We ran the study of a defect (r2SCAN, against HSE06's band edges, with one trapped carrier's self-interaction removed) on As on Se's site in Zn2Al2Se5 in P21 and found that its mid-gap defect formation energy in the most favourable chemical-potential limit is -0.08 eV.

We ran r2SCAN on CaAg₂(CO₃)₂ in R3̄ and found that its E_form is -1.54 eV atom⁻¹.

When Pd5InTe2 in I4/mmm is calculated with r2SCAN, the magnetic moment is 0.00 μB/atom.

When SrNi2Ge2 in I4/mmm is calculated with PBEsol, the magnetic moment is 0.00 μB/atom.

When barium vanadium oxide (Ba₃V₄O₁₃) in C2/c is calculated with HSE06, the theoretical Eg is 4.68 eV.

When ordered Mg₀.₅Cd₀.₅Te in I4̄2d is calculated with G0W0 with spin-orbit coupling, the theoretical Eg is 2.69 eV.

We ran r2SCAN on Ba₅Ta₂₄O₆₃(BO₃) in P1 and found that its V/N is 13.4 Å^3/atom.

We ran optB86b-vdW on BSF in P3̄m1 and found that its D_calc is 2.46 g/cm^3 and its formation energy ΔEcp relative to the most competing phases is 13 meV atom⁻¹.

When CsSr₃Cu₁₁AuO₁₆ in C2/m is calculated with HSE06, the V/N is 14.6 Å^3/atom.

When wolframite-type MgMoO₄ is calculated with r2SCAN+U, the magnetic moment is 0.00 μB/atom.

We ran r2SCAN on ruthenium silicide (Ru₃Si) in Pnma and found that its magnetic moment is 0.00 μB/atom.

We ran r2SCAN on interstitial nitrogen (Nᵢ) in erbium magnesium silicide (Er₄Mg₃Si₂) in Cmmm (remark: 4f moments left out) and found that its interstitial nitrogen binding energy is 3.14 eV, its V(host + one N atom) − V(host) is -1.1 Å^3 and its change in total magnetic moment of the cell on adding one N atom is 0.00 Bohr magnetons.

When Ti₇C₄Bi₃ in Immm is calculated with PBEsol, the V/N is 15.8 Å^3/atom.

We ran DD-RSH-CAM on UO₂Cl₂ in Pnma and found that its theoretical fundamental gap at the DD-RSH-CAM level is 5.28 eV.

We ran r2SCAN on Ir8Pd3Hg3CdGa3Al6 in Pmm2 and found that its mean specific surface energy of the Wulff polyhedron is 0.72 J m⁻², its percentage of total facet area from the dominant form in the equilibrium morphology is 67 %, its flatness of the equilibrium crystal shape is 3.94, its degree of elongation of the equilibrium particle shape is 1.01, its equilibrium crystal shape (ECS) sphericity Ψ is 0.66 and its formation energy of a 5 nm nanoparticle is -0.573 eV atom⁻¹.

When YbAgSn in P-6m2 is calculated with r2SCAN, the theoretical Eg is 0.00 eV.

When CrO(PO₄) in Pnma is calculated with HSE06, the theoretical minimum vertical gap between the valence and conduction bands is 3.25 eV.

When a (0 0 1) slab of zinc gold oxide (ZnAu₂O₄) in Fddd is calculated with r2SCAN, the surface energy γ is 0.77 J m⁻².

We ran r2SCAN on a (1 0 0) slab of B19 MoPt and found that its surface energy γ is 2.50 J m⁻².

When a (1 0 0) slab of Sr₃CuO₂(O₂)₂ in P2₁/c is calculated with r2SCAN+U, the ionisation energy is 4.43 eV.

We ran r2SCAN on a (0 1 0) slab of ordered Mg₀.₅Hg₀.₅As₂ in F222 and found that its surface energy γ is 0.45 J m⁻².

When Tl3AsS3 in R3m is calculated with HSE06, the theoretical Eg is 1.50 eV.

We ran r2SCAN on half-Heusler ThPtSn and found that its theoretical minimum vertical gap between the valence and conduction bands is 0.88 eV.

When FeGaB in Cmcm is calculated with r2SCAN, the modulus of rigidity (G) is 71 GPa and the tensile modulus is 184 GPa.